Computed values

1. H abstraction from CH3CH2OH* to give CH3CH2O* and H* on Ru(0001) bearing 1.3 PhEt per nm², 1.59 nm² cell, PhEt: ethylbenzene: optB88-vdW//rev-vdW-DF2 (remark: the same calculation in rev-vdW-DF2 missed its lab check on clean surfaces' barriers; the clean surface's cell may differ in width) change in apparent activation energy relative to the clean surface, both measured from the gas phase 0.07 eV
2. the reaction Mo(N(CH3)2)4* → Mo(N(CH3)2)3* + N(CH3)2* on Mo(110) precovered with 11.4 O per nm², 1.75 nm² cell: optB88-vdW//rev-vdW-DF2 (remark: the same calculation in rev-vdW-DF2 missed its lab check on clean surfaces' barriers; the layer has a lower arrangement that the search missed; the saddle has no imaginary mode on a rigid slab; the layer rearranges into a higher form than its reference, and a lower one may exist; getting through the layer probably has a higher barrier; it binds differently on the clean surface) change in apparent activation energy relative to the clean surface, both measured from the gas phase 1.78 eV